Computed values

Compound & Case & Functional & Remark & Result \\
\hline
H-terminated Ge(001)-(2×1) & neutral N atom on Ge's site, periodic surface cell, 1.28 nm² & HSE06-D3(BJ)//r²SCAN+rVV10 & r2SCAN+rVV10 missed its lab check; may include the trapping of the dopant's carrier & segregation energy to the first (top) atomic layer from the 9th (negative = energetically favored) -1.59 eV; segregation energy from the ninth to the third atomic layer (under a dimer row), negative if favourable -0.66 eV; ΔE_seg (L9 → L4, sub-dimer-row site), <0 favourable -0.38 eV; E(layer 6) − E(layer 9) -0.03 eV; segregation energy from layer 9 to the outermost layer with the H at that surface site desorbed as ½ H2, negative if favored -1.37 eV \\
H-covered 3C-SiC(001)-2×1 & neutral Sn atom on Si's site, 1.52 nm² cell & rev-vdW-DF2//r²SCAN+rVV10 & r2SCAN+rVV10 missed its lab check & segregation energy to the first (top) atomic layer from the 9th (negative = energetically favored) -1.42 eV; segregation energy from the ninth to the third atomic layer (between the dimer rows), negative if favourable -0.18 eV; segregation energy from the ninth to the third atomic layer (under a dimer row), negative if favourable -0.03 eV \\
2×1-reconstructed clean Si(001) & neutral Te atom on Si's site, periodic surface cell, 2.36 nm² & r²SCAN+rVV10 & this method missed its lab check; a structure isn't fully relaxed; includes a rearrangement of the surface; may include the trapping of the dopant's carrier & segregation energy to the first (top) atomic layer from the 9th (negative = energetically favored) -3.42 eV; segregation energy from the ninth to the third atomic layer (under a dimer row), negative if favourable -0.91 eV; ΔE_seg (L9 → L4, sub-dimer-row site), <0 favourable -1.56 eV \\